Computed values

Q: What does SevenNet-l3i5+D3(BJ) (machine-learned potential) give for CsIF in I4/mmm, #139?
A: The ΔH$_{f}$ is -2.04 eV/atom.

Task: estimate the HSE06+D3(BJ) result for NbW$_{2}$Mo$_{2}$S$_{10}$ (niobium tungsten molybdenum sulfide) in Cm, #8 (remark: doubtful: it includes the strain energy of another functional's geometry).
Answer: ΔH$_{f}$ -1.07 eV/atom

Task: estimate the LDA+SOC result for RuSnPb intermetallic in Ima2, #46.
Answer: ΔH$_{f}$ 0.04 eV/atom

Q: What does DFT-HSE06 give for NbV$_{4}$Mn$_{5}$ intermetallic in P4/mmm, #123 (remark: doubtful: it includes the strain energy of another functional's geometry)?
A: The ΔH$_{f}$ is 0.47 eV/atom.

Q: What does DFT-PBEsol give for Rh5Pt in P4/mmm?
A: The ΔH$_{f}$ is -0.01 eV/atom.

Q: What does DFT (LDA) give for SrS$_{3}$ (strontium sulfide) in Aea2, #41 (remark: doubtful: it includes the strain energy of another functional's geometry)?
A: The ΔH$_{f}$ is -1.17 eV/atom.

Q: What does DFT-r2SCAN give for CaRh$_{2}$GaSi (calcium rhodium gallium silicide) in P4/nmm, #129?
A: The ΔH$_{f}$ is -0.93 eV/atom.

Task: estimate the SCAN result for GaAlP$_{2}$Te$_{4}$Se$_{4}$ in P1, #1.
Answer: ΔH$_{f}$ -0.22 eV/atom

Q: What does DFT-r2SCAN give for AuRhO2 in P63/mmc (remark: doubtful: two programs disagree under PBEsol)?
A: The ΔH$_{f}$ is -0.66 eV/atom.

Task: estimate the DFT-r2SCAN result for Cd$_{4}$SnSe$_{5}$ (cadmium tin selenide) in I4/mmm, #139.
Answer: ΔH$_{f}$ -0.60 eV/atom

Q: What does DFT-r2SCAN give for Ta$_{2}$CN in Cmc2$_{1}$, #36?
A: The ΔH$_{f}$ is -0.84 eV/atom.

Q: What does DFT-r2SCAN give for La$_{3}$Ag$_{4}$Sn$_{2}$Ge$_{2}$ (lanthanum silver tin germanide) in C2/m, #12?
A: The ΔH$_{f}$ is -0.66 eV/atom.

Q: What does DFT-r2SCAN give for Ti8Mn2CoRh5 in I4/mmm (remark: doubtful: it includes the strain energy of another functional's geometry)?
A: The ΔH$_{f}$ is -0.64 eV/atom.

Q: What does DFT-HSE06 give for Zr4Mo4SiGe3 in Pm (remark: doubtful: it includes the strain energy of another functional's geometry)?
A: The ΔH$_{f}$ is -0.72 eV/atom.

Task: estimate the DFT-r2SCAN result for Sn$_{3}$GeC$_{4}$ in P$\bar{4}$3m, #215.
Answer: ΔH$_{f}$ 0.65 eV/atom

Task: estimate the DFT-PBEsol result for TiCo$_{3}$ intermetallic in P6$_{3}$/mmc, #194.
Answer: ΔH$_{f}$ -0.28 eV/atom

Q: What does PET-OMat-S (machine-learned potential) give for TlRb$_{5}$Cl$_{2}$Br$_{4}$ in Cm, #8?
A: The ΔH$_{f}$ is -1.79 eV/atom.

Q: What does DFT-PBEsol give for La$_{2}$GaAl$_{7}$ intermetallic in P$\bar{4}$m2, #115?
A: The ΔH$_{f}$ is -0.36 eV/atom.

Q: What does DFT-HSE06 give for V$_{5}$Mo$_{3}$ intermetallic in P4/mmm, #123 (remark: doubtful: it includes the strain energy of another functional's geometry)?
A: The ΔH$_{f}$ is -0.11 eV/atom.

Q: What does r2SCAN+rVV10 give for MgScS$_{2}$ (magnesium scandium sulfide) in R$\bar{3}$m, #166?
A: The ΔH$_{f}$ is -1.91 eV/atom.

Q: What does r2SCAN+rVV10 give for RuCo$_{2}$Ni$_{2}$Al$_{5}$ intermetallic in Amm2, #38 (remark: doubtful: it includes the strain energy of another functional's geometry)?
A: The ΔH$_{f}$ is -0.64 eV/atom.

Q: What does DFT-r2SCAN give for LiNi$_{2}$Cu$_{9}$ intermetallic in P$\bar{3}$m1, #164?
A: The ΔH$_{f}$ is 0.00 eV/atom.

Task: estimate the DFT-r2SCAN result for La$_{2}$CuZn$_{4}$Al$_{3}$ intermetallic in P$\bar{4}$m2, #115.
Answer: ΔH$_{f}$ -0.41 eV/atom

Task: estimate the DFT-PBEsol result for LaNiCuGa intermetallic in R3m, #160.
Answer: ΔH$_{f}$ -0.42 eV/atom

Q: What does MACE-MPA-0 (machine-learned potential) give for NiCu$_{3}$TeSe$_{3}$ in R3m, #160?
A: The ΔH$_{f}$ is -0.14 eV/atom.

Q: What does DFT-PBEsol give for SnAg$_{2}$S$_{2}$Se in Cmc2$_{1}$, #36?
A: The ΔH$_{f}$ is -0.23 eV/atom.

Q: What does DFT-PBEsol give for Ag$_{2}$Cu$_{3}$Al intermetallic in P2/m, #10?
A: The ΔH$_{f}$ is -0.04 eV/atom.

Q: What does PET-OMAD-S (machine-learned potential) give for Sn2PbCdTe4 in Cmmm?
A: The ΔH$_{f}$ is -0.31 eV/atom.

Task: estimate the DFT-r2SCAN result for SrPO$_{3}$F in P2$_{1}$/c, #14.
Answer: ΔH$_{f}$ -3.11 eV/atom

Q: What does PBEsol+D3 give for Ca$_{2}$ZnCdP$_{2}$ (calcium zinc cadmium phosphide) in P2/m, #10 (remark: doubtful: it includes the strain energy of another functional's geometry)?
A: The ΔH$_{f}$ is -0.75 eV/atom.

Task: estimate the DFT-HSE06 result for Al$_{2}$RbKAs$_{2}$O in P$\bar{1}$, #2.
Answer: ΔH$_{f}$ -1.25 eV/atom

Q: What does optB88-vdW give for W$_{4}$MoC$_{5}$ (tungsten molybdenum carbide) in P$\bar{6}$m2, #187?
A: The ΔH$_{f}$ is -0.25 eV/atom.